formula	space group	case	functional	remark	result
SiC	P63mc	interstitial B at the C core of the Frank partial of vacancy type, 4H polytype, Burgers vector 1/4[0001], line along ⟨11-20⟩, fault plane (0001), lowest core structure found, one defect per 12.3 Å of line	r²SCAN	-	d$_{NN}$(B) at the dislocation core, q = 0 1.51 Å; q_Löwdin(B) at the dislocation core, defect charge q = 0 -0.11 e; Hirshfeld μ(B), core site, charge state 0 0.03 μ_B; distance r from the core center, most stable site, charge state 0 0.4 Å; Voronoi excess volume, before segregation, of its most favourable core site at charge 0 -6.8 %
(Ga, Lu)-codoped AlN in the rocksalt structure (12.5% and 12.5% of cation sites, respectively)	-	0 GPa, Al$_{36}$Ga$_6$Lu$_6$N$_{48}$ quasirandom supercell, single configuration	r²SCAN+rVV10	-	average Bader charge of Al 2.53 e; average Bader charge of Lu 1.95 e; average Bader charge of Ga 1.73 e; average Bader charge of N -2.36 e
the aqueous cleavage of the Ge-O bond of Ge(GeH3)3-OGeH3 (a cluster model of germanium's native oxide) by acid hydrolysis with H3O⁺	-	3 further explicit waters, etchant at 1 mol/L, associative path	ωB97M-V/C-PCM//B3LYP-D4	this method missed its lab check; no saddle was found, so a constrained structure stands in for it	first transition-state free energy referenced to the reactants at infinite separation (germanium–oxygen bond formation, 25 °C) 50.2 kJ/mol
diffusion of the interstitial C along the Σ5 (310)[001] symmetric tilt grain boundary in fluorite CoSi2	-	-	r²SCAN	not checked against measurements; the defect's lowest form includes an antisite, and might come apart; some host atoms leave their sites in the lowest form	energy of the defect at the boundary minus that of the same defect in bulk CoSi$_2$ -1.33 eV
Re	P6$_3$/mmc	free-standing 1.78 nm thick (0001) film, 8-layer slab at 300 K, current in the [11$\bar{2}$0] direction	RPBE on rescaled r²SCAN geometries	not checked against measurements	ballistic conductance normalised to width 23.2 G₀/nm; ballistic Landauer conductance per cross-sectional area G/A 0.998 ×10¹⁵ S/m²; ratio of ballistic conductance per cross-sectional area to that of the bulk 0.906; σ/σ$_{bulk}$ in the constant relaxation time approximation with τ = τ$_{bulk}$ 0.987
gas-phase dissociative electron attachment e⁻ + SnMe3(NMe2) → SnMe3 + NMe2⁻	-	-	CCSD(T)//ωB97X-D3(BJ)	not checked against measurements	thermochemical threshold at 0 K 2.32 eV
IrSi	Pnma	vacancy-assisted gold migration, substitutional on the Ir site, paired with an Ir vacancy, b < a < c setting, chemical potentials limited by the elemental phases or spontaneous vacancy formation, competing compounds neglected	optB86b-vdW on r²SCAN geometries	the same calculation in r2SCAN missed its lab check; an upper bound; diffusion in real samples may be far faster	activation energy for diffusion including vacancy formation in the iridium-rich limit 4.47 eV; activation energy for diffusion including vacancy formation in the silicon-rich limit 3.18 eV
monoclinic ZrO2	P21/c	Mn on Zr's site, charge -2, spin 5/2, about C1 symmetry, nucleus: O with 3 Zr at 2.10 to 2.21 Å and 1 Mn at 2.33 Å, 2.33 Å from the atom with the most spin	HSE	-	PAW-sphere p spin population of the atom 0.017 electrons
Ir(111)-(2×2) with 0.25 ML of O in fcc sites	-	C atom (bonded to 3 H and N; one of 2 alike) of intact adsorbed SiH3(NMe2), θ = 0.98 nm⁻²	RPBE ΔSCF on r²SCAN+rVV10 geometries	its lab check passed, but had no case like this; at best metastable, as a reacted form is lower	C 1s binding energy (referenced to the Fermi level, calibrated to one measured line) 285.12 eV
O vacancy near the interface of SiO$_2$ on the polar faces of 4H-SiC	-	3.5 Å into the amorphous SiO2 from interface 1, the Si face, (0001), of 4H-SiC against SiO2, total charge 0, reaction: Si-Si + a free H atom → Si• + H-Si, or a bridge of H	HSE	one path at one site in one model; not checked against measurements	transition-state energy relative to the neutral site plus a free H atom 0.44 eV
amorphous 1:4:1 indium-gallium-zinc oxide	-	In atom (bonded to 5 O and 1 H; to 6 O without the defect; 2.30 Å from the defect) at an O vacancy holding one H (charge +1; as H on metal; the missing O was bonded to 1 In, 2 Ga and 1 Zn; nearest metals Ga at 1.8 Å, In at 2.3 Å, Ga at 2.8 Å, Zn at 2.9 Å and Zn at 3.2 Å)	HSE06 on r²SCAN geometries	such values missed their lab check, which had only other elements; a learned potential made the glass	¹¹⁵In quadrupole coupling C_Q (eQV_zz/h) -339 MHz
a-GaZnO (Ga:Zn = 1:1)	-	Zn atom (bonded to 3 O and 1 H; to 4 O without the defect; 1.75 Å from the defect) at interstitial H (charge -1; as H on metal; nearest metals Ga at 1.6 Å, Zn at 1.7 Å, Zn at 2.7 Å, Ga at 2.7 Å and Ga at 3.2 Å)	LAK on r²SCAN geometries	such values missed their lab check; a learned potential made the glass; usually not the lowest form at this charge; includes a lasting rearrangement of the glass	⁶⁷Zn quadrupole coupling constant (C_Q) 33.2 MHz